[the study of doping limits (r2SCAN, against HSE06's band edges)] KTP-type AgO₅PTi: depth of the n-type pinning level below the bottom of the conduction band = 1.98 eV, VBM-referenced Fermi energy at the hole-doping limit = 1.56 eV
[the study of doping limits (r2SCAN, against HSE06's band edges)] Hg₂MgSe₃ (space group No. 44): depth of the n-type pinning level below the bottom of the conduction band = -0.61 eV, VBM-referenced Fermi energy at the hole-doping limit = 0.17 eV, higher of the two doping limits, each measured into the gap from its band edge = 0.17 eV
[the study of doping limits (r2SCAN, against HSE06's band edges)] Mg₂O₃Zn (space group No. 63): depth of the n-type pinning level below the bottom of the conduction band = -0.23 eV, VBM-referenced Fermi energy at the hole-doping limit = 0.01 eV
[the study of doping limits (r2SCAN+rVV10, against HSE06's band edges)] AgCdGaS₃ (space group No. 8): depth of the n-type pinning level below the bottom of the conduction band = 0.24 eV, VBM-referenced Fermi energy at the hole-doping limit = 0.22 eV
[the study of doping limits (r2SCAN, against HSE06's band edges)] GeO₃Sr (space group No. 2): depth of the n-type pinning level below the bottom of the conduction band = 0.28 eV
[the study of doping limits (r2SCAN+rVV10, against HSE06's band edges)] GaK₂NaP₂ (space group No. 72): depth of the n-type pinning level below the bottom of the conduction band = 0.36 eV, VBM-referenced Fermi energy at the hole-doping limit = 0.07 eV, min(n-type doping limit below CBM, p-type doping limit above VBM) = 0.07 eV
[the study of doping limits (r2SCAN+rVV10, against HSE06's band edges)] chalcopyrite As₂BeSn: depth of the n-type pinning level below the bottom of the conduction band = 0.11 eV, VBM-referenced Fermi energy at the hole-doping limit = -0.40 eV
[the study of doping limits (r2SCAN, against HSE06's band edges)] CaCu2O4 (space group I41/a): depth of the n-type pinning level below the bottom of the conduction band = -1.551 eV, VBM-referenced Fermi energy at the hole-doping limit = 0.57 eV
[the study of doping limits (r2SCAN, against HSE06's band edges)] AlCuSeTe (space group No. 9): depth of the n-type pinning level below the bottom of the conduction band = 1.211 eV, VBM-referenced Fermi energy at the hole-doping limit = -0.12 eV
[the study of doping limits (r2SCAN+rVV10, against HSE06's band edges)] Al₄As₄CdS (space group No. 160): depth of the n-type pinning level below the bottom of the conduction band = 0.578 eV, VBM-referenced Fermi energy at the hole-doping limit = 0.47 eV
[the study of doping limits (r2SCAN+rVV10, against HSE06's band edges)] As₂GeTe₄ (space group No. 166): depth of the n-type pinning level below the bottom of the conduction band = 0.50 eV, VBM-referenced Fermi energy at the hole-doping limit = -0.12 eV, min(n-type doping limit below CBM, p-type doping limit above VBM) = -0.12 eV
[the study of doping limits (r2SCAN+rVV10, against HSE06's band edges)] Bi₃InTe₆ (space group No. 160): depth of the n-type pinning level below the bottom of the conduction band = -0.17 eV
[the study of doping limits (r2SCAN+rVV10, against HSE06's band edges)] Br₆Pb₄Se (space group No. 8): depth of the n-type pinning level below the bottom of the conduction band = 0.94 eV, VBM-referenced Fermi energy at the hole-doping limit = 1.49 eV
[the study of doping limits (r2SCAN, against HSE06's band edges)] BeP₄Si₂Zn (space group No. 82): depth of the n-type pinning level below the bottom of the conduction band = -0.108 eV, VBM-referenced Fermi energy at the hole-doping limit = 0.10 eV
[the study of doping limits (r2SCAN, against HSE06's band edges)] BaSc2(SeO3)4 (space group P-1): depth of the n-type pinning level below the bottom of the conduction band = 2.35 eV
[the study of doping limits (r2SCAN, against HSE06's band edges)] C₄Na₂O₈Sn (space group No. 15): depth of the n-type pinning level below the bottom of the conduction band = 2.06 eV